At the DFT (r2SCAN) level, Zr4O5N2 [Amm2] shows a volume per atom of 14.3 A^3/atom.

According to r²SCAN+rVV10, Ga2AlS4 [P6_3/mmc] (spin-unpolarized) has a volume per atom of 20.4 A^3/atom.

At the DFT (r2SCAN) level, Li7Sr8Mg2MnGa8Al14N31 [P1] shows a volume per atom of 12.1 A^3/atom.

According to DFT (r2SCAN), CoOs3As8 [C2/m] has a volume per atom of 16.8 A^3/atom.

According to DFT (r2SCAN), LaIrC2 [P41] has a volume per atom of 15.2 A^3/atom.

At the hybrid DFT (HSE06) level, Cu2BeSiTeS3 [Pc] shows a volume per atom of 18.8 A^3/atom.

At the r²SCANh level, Y2MgZrO6 [P2_1/c] shows a volume per atom of 12.1 A^3/atom.

According to DFT (r2SCAN), Na2Sn(OH)6 [R-3] has a volume per atom of 9.5 A^3/atom.